Computed values

When the B-Mg pair (BSi–MgSi) in β-Si3N4 (charge 0, spin 1/2, about C1 symmetry, nucleus: Mg with 4 N at 1.90 to 2.06 Å, part of the defect, 2.06 Å from the atom with the most spin) is calculated with PBEsol on HSE06 geometries, the ²⁵Mg nuclear quadrupole coupling constant is 16.3 MHz and the N↑ − N↓ in the atom's Voronoi cell is 0.004 electrons.
When reacted SiBr4 (split into Br3Si (on O) and Br (on Hf)) on amorphous HfO2 surface with OH at an areal density of 6.7 nm⁻² (0.84 nm⁻² coverage) is calculated with r2SCAN on r2SCAN+rVV10 geometries (remark: one small patch, and a learned potential made the glass; other products may be lower), the ΔE_vac relative to the adsorbate-free surface is 1.10 eV.
We ran optB88-vdW//rev-vdW-DF2 on the reaction Al(CH3)3* → Al(CH3)2* + CH3* on Al-terminated Al3Ta(110) precovered with 17.9 Ta per nm² (1.4 nm² cell) (remark: the same calculation in rev-vdW-DF2 missed its lab check on clean surfaces' barriers; no saddle, as the path falls straight to the products) and found that its maximum energy along the proposed path relative to the separately adsorbed products is 1.03 eV and its energy of the highest point on the proposed path relative to the gas-phase reactant is -2.67 eV.
We ran r2SCAN+rVV10//rev-vdW-DF2 on the dissociation of adsorbed SiH3SiHSiH3 to adsorbed SiH3SiH and SiH3 on Sc/Si-terminated ScSi(010) (c < a < b setting) (remark: not checked against measurements) and found that its reaction energy with each species adsorbed separately is -0.61 eV.
When an O atom (of a hydroxyl; neighbours In at 2.20 Å (which has 5 O), In at 2.20 Å (6 O), Ga at 2.29 Å (5 O); H at 0.994 Å; 0.99 Å from the defect) at interstitial H (charge -1; as a hydroxyl; nearest metals In at 2.6 Å, In at 2.6 Å, Ga at 2.7 Å, Ga at 2.8 Å and Ga at 3.0 Å) in amorphous In-Ga-Zn oxide (In:Ga:Zn = 1:2:1) is calculated with HSE06 ΔSCF on r2SCAN geometries (remark: a learned potential made the glass; metals trap two of the electrons, and in HSE06 such forms are almost never as stable as charge +1; includes a lasting rearrangement of the glass; without the cell's charged background, about 0.2 eV higher per unit of positive charge), the O 1s core-level binding energy shift relative to the O average in the defect-free film is 0.82 eV.
When the Mg-W pair (MgHf–WHf) in HfZrO4 [Pc, no. 7] (polar orthorhombic phase, Hf and Zr in alternate (001) planes, charge -1, spin 1/2, about C1 symmetry, nucleus: O with 2 Zr at 2.13 to 2.22 Å, 1 W at 2.15 Å and 1 Mg at 2.16 Å, 2.15 Å from the atom with the most spin) is calculated with PBEsol on HSE06 geometries (remark: the sign means little, as η is near 1), the nuclear quadrupole coupling constant of ¹⁷O is -1.58 MHz.
We ran DFT (r2SCAN) on near-interfacial O_i defect in an a-Al2O3/a-InGa3Zn2O8 stack (d = 5.4 Å from interface 1 into a-Al2O3, first shell: 1 Al / 1 O (charge 0), 3 Al (charge -2)) (remark: one site in one model; the same calculation in HSE06 missed its lab check) and found that its effective correlation energy U (negative for negative-U behavior), charge state -1 is -1.02 eV.
When SiH(CH3)3* dissociation to SiH(CH3)2* + CH3* on CH3-precovered Ru(0001) (5.9 CH3 nm⁻²) (1.02 nm² surface supercell) is calculated with r2SCAN+rVV10//rev-vdW-DF2 (remark: the same calculation in rev-vdW-DF2 missed its lab check on clean surfaces' barriers; any barrier to entering the layer is left out; only an estimate, as no saddle converged), the transition-state energy referenced to the vapor-phase reactant is -0.04 eV.
We ran HSE06 ΔSCF on r2SCAN+rVV10 geometries on a Si atom (in C3H9Si; bonded to 3 C, and to O of the surface) of reacted SiMe3Cl (split into C3H9Si (on O) and Cl (on Zr)) on OH-terminated m-ZrO2(001) (7.5 bridging OH nm⁻²) (0.93 nm⁻² coverage) (remark: its lab check passed, but had no case like this; other products may be lower) and found that its Si 2p3/2 binding energy (referenced to the vacuum level of the adsorbate-free surface, calibrated to one measured line) is 105.81 eV.
When an O atom (bonded to 4 In; 3.19 Å from the defect) at interstitial H (charge +1; as a hydroxyl; nearest metals In at 2.7 Å, Zn at 2.7 Å, Zn at 2.8 Å, In at 2.8 Å and In at 2.9 Å) in a-In–Ga–Zn–O with cation ratio In:Ga:Zn = 4:1:1 is calculated with DFT (r2SCAN) (remark: not checked against measurements; a learned potential made the glass; without the cell's charged background, about 0.2 eV higher per unit of positive charge; with the core hole its sign may differ), the initial-state O 1s core-level binding energy shift relative to the O average in the defect-free film is 0.41 eV and the initial-state contribution to the O 1s binding energy shift, referenced to the same atom with no defect present is 0.10 eV.
When the dissociation of adsorbed BH3 into adsorbed BH2 and H on Cl-precovered Mo(321) (7.2 Cl atoms per nm²) (1.11 nm² surface supercell) is calculated with harmonic transition-state theory on r2SCAN+rVV10//rev-vdW-DF2 (remark: the same calculation in rev-vdW-DF2 missed its lab check on clean surfaces' barriers; the layer rearranges into a higher form than its reference, and a lower one may exist), the log10 k_b (s⁻¹ per site, unit coverages) at 300 °C is 7.7.
We ran r2SCAN on HSE06 geometries on the Te-vacancy pair (TeAs–VGa) in GaAs (charge 0, spin 1, about C3v symmetry, nucleus: Te with 3 Ga at 2.64 Å, part of the defect, 3.68 Å from the atom with the most spin) (remark: the ground state is unsure; probably depends on the cell's size; rough, as it's sensitive to the k-mesh; the isotropic part lacks core polarization; in a test radical the isotropic part was over 25% off the all-electron value) and found that its ¹²⁵Te isotropic hyperfine parameter a is 3.64 MHz and its anisotropic ¹²⁵Te hyperfine constant b (A∥ = a + 2b) is 4.14 MHz.
We ran DFT (r2SCAN) on a Ga atom (bonded to 5 O; 2.77 Å from the defect) at interstitial H (charge +1; as a hydroxyl; nearest metals Ga at 2.5 Å, Ga at 2.6 Å, In at 2.8 Å, Ga at 2.8 Å and In at 2.9 Å) in indium gallium oxide (amorphous, 1 In per 5 Ga) (remark: such values missed their lab check; a learned potential made the glass) and found that its ⁷¹Ga quadrupolar coupling constant C_Q is 14.0 MHz and its asymmetry parameter η of the electric field gradient tensor is 0.61.
We ran HSE06 on r2SCAN geometries on a Ga atom (bonded to 5 O; 3.24 Å from the defect) at interstitial H (charge +1; as a hydroxyl; nearest metals Ga at 2.4 Å, Ga at 2.5 Å, Ga at 2.5 Å, Ga at 2.6 Å and Ga at 3.0 Å) in amorphous form of Ga2O3 (remark: such values missed their lab check; a learned potential made the glass) and found that its ⁷¹Ga quadrupolar coupling constant C_Q is 16.1 MHz.
We ran DFT (r2SCAN) on Mg on Al's site next to interstitial H in α-Al2O3 [R-3c] (net spin 1 μB at charge -1 and 0 μB at charge -2, in a metastable form at charge -1) (remark: one charge is never the lowest (negative U); the pair isn't bound at some charges) and found that its ΔQ in the one-dimensional configuration coordinate diagram (-1/-2) is 2.57 amu^½ Å and its ΔR_max between charge states -1 and -2 is 0.29 Å.
We ran DFT (r2SCAN) on an In atom (neighbours O at 2.03, 2.08, 2.14 and 2.51 Å; H at 1.78 Å; nearest metal Zn at 2.94 Å; 1.78 Å from the defect) at an O vacancy holding one H (charge +1; as H on metal; the missing O was bonded to 3 In; nearest metals In at 2.0 Å, In at 2.3 Å, In at 3.4 Å, In at 3.6 Å and In at 3.8 Å) in indium zinc oxide (amorphous, 2 In per 1 Zn) (remark: not checked against measurements; a learned potential made the glass; without the cell's charged background, about 0.2 eV higher per unit of positive charge; with the core hole its sign may differ) and found that its initial-state In 1s core-level binding energy shift relative to the In average in the defect-free film is 0.49 eV and its initial-state contribution to the In 1s binding energy shift, referenced to the same atom with no defect present is 0.34 eV.
We ran rev-vdW-DF2//r2SCAN+rVV10 on the removal of one surface atom as H2O(g) on fluorinated bixbyite Y2O3(111) (3.1 bridging F/nm²) after adsorption of 1.0 HF/nm² (surface unit cell of 1.94 nm²) (remark: not checked against measurements; an upper bound) and found that its removal energy at the easiest site found, with any ligands taken from the surface is 4.01 eV.
When a periodic (111) heterostructure of alternating CaTiO3 and CaZrO3 perovskite layers (layers alternately 3 and 1 cation planes thick, unstressed cell, SG P21/c) is calculated with r2SCAN+rVV10 (remark: not checked against measurements), the effective co-ordination number of titanium is 6, the maximum displacement d_max of Ti from its ideal site is 0.03 Å, the mean bond distance around Zr is 2.074 Å, the length of the shortest bond to any zirconium atom is 2.071 Å, the effective co-ordination number of zirconium is 6 and the maximum displacement d_max of Zr from its ideal site is 0.00 Å.
We ran optB86b-vdW on r2SCAN geometries on a Nb atom occupying a Ti lattice site (NbTi) in TiB2 [P6/mmm, no. 191] (rich limits from the elemental reference phases or the onset of spontaneous vacancy formation, neglecting secondary compound phases) (remark: not checked against measurements; may not be converged with the cell's size) and found that its dissolution energy of Nb from bulk Nb (Ti-rich) is 0.81 eV and its dissolution energy of Nb from bulk Nb (B-rich) is -2.48 eV.
We ran r2SCAN+rVV10 on the band of the bend of OH bonded to Si (mixed with the Si-O stretch of OH bonded to Si; motion of the slab's own bonds; the 3rd highest in wavenumber of 4 such; one mode per cell) at the reacting site after the step O-Ru(C5H5)* + HCOOH → O-Ru(O2CH)* + CpH (earlier: RuCp2 binds at O-H and loses Cp as CpH) on α-cristobalite SiO2(101) with a single-silanol density of 4.9 nm⁻² (1.6 nm² supercell) (remark: such values missed their lab check in r2SCAN+rVV10; the product may have lower forms) and found that its harmonic vibrational wavenumber ν̃ is 926 cm^-1.
We ran ωB97M-V/C-PCM//B3LYP-D4 on the breaking of the Si-O bond in a cluster model of SiO2, SiF3-OSiH3, on reaction with HF in the aqueous phase (2 additional explicit water molecules, 1 M etchant, associative mechanism) (remark: this method missed its lab check) and found that its relative Gibbs energy of the post-reaction complex (25 °C, separated reactants as zero) is 22.4 kJ/mol.
When the reaction AlCl3* → AlCl2* + Cl* on Al-terminated θ-CuAl2(001) precovered with 2.2 dmap per nm² (1.83 nm² cell, dmap: 1-dimethylamino-2-propoxide) is calculated with harmonic transition-state theory on rev-vdW-DF2 (remark: this method missed its lab check on clean surfaces' barriers; the layer rearranges into a higher form than its reference, and a lower one may exist; may be too fast, as any rise to the separated fragments isn't counted), the log10 of the reactive sticking probability at 300 °C, assuming no blocking by the layer is 0.0.
We ran r2SCAN-D4/SMD//B3LYP-D4 on the combined attack of H3PO4(aq) and H3O⁺(aq) that cleaves the Si–N bond in silicon nitride modeled as the cluster SiF3-NHSiH3 (3 additional explicit water molecules, 1 M preassociated etchant, associative pathway) (remark: this method missed its lab check) and found that its Gibbs free energy of association of the separated reactants into the reactant complex at 25 °C is 36.5 kJ/mol, its ΔG(INT1, adduct) at 25 °C relative to separated reactants is 24.7 kJ/mol, its Gibbs energy ΔG of transition state 2 (transfer of hydrogen) relative to the infinitely separated reactants at 25 °C is 33.0 kJ/mol, its ΔG of the second intermediate vs. separated reactants (adduct, 25 °C) is -7.3 kJ/mol, its G_rel of TS3 (Si–O formation + H transfer, 25 °C, zero at isolated reactants) is 5.2 kJ/mol and its ΔG(INT3, adduct) vs. separated reactants at 25 °C is -30.2 kJ/mol.
We ran ωB97M-V//ωB97X-D3(BJ) on the pre-reaction complex of the gas-phase silylation NiCl2 + SiH2Cl2 → Ni(SiHCl2)Cl + HCl (multiplicity = 3) (remark: not checked against measurements) and found that its relative enthalpy ΔH at 298 K (isolated reactants taken as zero) is -41.3 kJ/mol.
We ran r2SCAN on r2SCAN+rVV10 geometries on a Cl atom (bonded to Mo) of intact adsorbed MoO2Cl2 on bare wurtzite ZnO(10-10) (coverage 0.75 per nm²) (remark: partly dissociated, with a bond stretched by over 18%; at best metastable, as a reacted form is lower) and found that its Bader effective charge of chlorine in the ground state is -0.47 e.
When SiHCl3* dissociation to SiCl3* + H* on the Ru/Si termination of CsCl-type RuSi(110), Cl-precovered at 7.2 nm⁻² (0.97 nm² surface supercell) is calculated with harmonic transition-state theory on RPBE//rev-vdW-DF2 (remark: the layer rearranges into a higher form than its reference, and a lower one may exist; a lower path may have been missed; DFT didn't follow the whole path; may be too fast, as any rise to the separated fragments isn't counted), the log10 of the reactive sticking probability at 300 °C, assuming no blocking by the layer is -25.0.
We ran DFT (r2SCAN) on Sn on the Ti site at the (113) twin boundary in C54 TiSi2 (substituting on the most open Ti site, one solute atom per 0.72 nm², with a the shortest axis and c the longest) (remark: not checked against measurements) and found that its segregation energy relative to a substitutional site in bulk TiSi2 (negative = favorable segregation) is -1.21 eV.
We ran r2SCAN ΔSCF on HSE06+D3(BJ) geometries on a Si atom (bonded to 3 O at 1.61 to 1.63 Å and 1 Si at 2.42 Å; 1.4 Å from the defect's centre; 3.5 Å into the amorphous SiO2 from the interface) at an O vacancy (charge 0; 2.7 Å into the amorphous SiO2 from the interface) in a stack of amorphous SiO2 on monolayer MoS2 (remark: atoms' shifts narrowly missed their lab check; one small model of the interface; the frozen core made Si's shifts 12% too large in test molecules) and found that its ΔBE(Si 2p) vs. the interior mean of defect-free amorphous SiO2 is -0.66 eV.
When an O vacancy with added 2 H near the interface of amorphous HfO2 on amorphous SiO2 (1.5 Å into the amorphous SiO2 from interface 1) is calculated with DFT (r2SCAN) (remark: one site in one model; the carrier is trapped on other atoms nearby; includes a wider rearrangement of the stack; not checked against measurements), the interstitial-H binding energy (positive if bound) relative to 2 separate H_i 4.0 Å into amorphous SiO2, Fermi energy at the a-HfO2 CBM is 0.58 eV.
We ran DFT (PBEsol) on vacancy-mediated S diffusion on the C sublattice in cubic diamond (C) (path: the lowest for long-range travel, charge 0) (remark: the same calculation in r2SCAN missed its lab check) and found that its migration volume (positive if pressure raises the barrier) is 4.9 Å³, its lowest slope of migration energy vs. tensile biaxial strain in the (001) plane among hop orientations is -389 meV/%, its rate of change of the diffusion barrier with equibiaxial tensile strain in the (001) plane, highest value over orientations is 54 meV/%, its minimum strain derivative of the migration barrier over orientations, uniaxial stress along [110] (tensile strain positive) is -268 meV/% and its upper limit over orientations of the slope of hopping barrier versus tensile strain, uniaxial loading along [110] is 240 meV/%.
When a substitutional Pt dopant (PtGe) in Ge (at the measured lattice, charge +1, spin 1/2, about C3v symmetry, nucleus: Ge with 4 Ge at 2.45 Å, 7.97 Å from the atom with the most spin, mean of 3 alike) is calculated with DD-PBE0 on HSE06 geometries (remark: sensitive to the k-mesh; rough, as it's sensitive to the k-mesh; the isotropic part lacks core polarization), the isotropic ⁷³Ge hyperfine constant is -8.39 MHz and the anisotropic ⁷³Ge hyperfine coupling constant b (A∥ = a + 2b) is -0.55 MHz.
We ran B2GP-PLYP-D3(BJ)//ωB97X-D3(BJ) on the process ScCl2(NiPr2)(g) + e⁻ → ScCl2(g) + NiPr2⁺(g, rearranged) + 2e⁻ (remark: not checked against measurements) and found that its thermodynamic threshold energy at 0 K is 8.87 eV.